F at the (10-12)[1-210] symmetric tilt grain boundary in hcp Ru, 1.46 solute atoms per nm² by RPBE (remark: the same calculation in r2SCAN missed its lab check) => minimum segregation energy over all sites, relative to the most stable bulk Ru site (negative if bound) -1.03 eV